Calculated properties

We ran r²SCAN molecular dynamics on the recoil ejection of F from the surface of aminated monoclinic HfO2(001), with 3.8 bridging NH2 and 3.8 bridging OH per nm², then modified (added HF: 5.7 per nm²) (F atom 2.32 Å below the topmost atom, with 1 F-Hf bond to the surface, 8.616 eV recoil along the outward surface normal, 1.06 nm² cell, 0 K, single trajectory) (remark: the fragment may still share charge with the slab where its flight was stopped) and found that its kinetic energy of F along the surface normal at t = 5.87 fs is 7.70 eV, its kinetic energy of F along the surface normal at t = 12.2 fs is 6.48 eV, its kinetic energy of F along the surface normal at t = 17.88 fs is 5.75 eV, its kinetic energy of F along the surface normal at t = 25.07 fs is 5.24 eV, its kinetic energy of F along the surface normal at t = 31.29 fs is 4.89 eV and its kinetic energy of F along the surface normal at t = 39.08 fs is 4.48 eV.